{"compound": "Y2PbSnO6", "space_group": "R-3", "method": "r2SCAN", "remark": "doubtful", "c-axis κ_lat at room temperature [W/(m K)]": 3.005}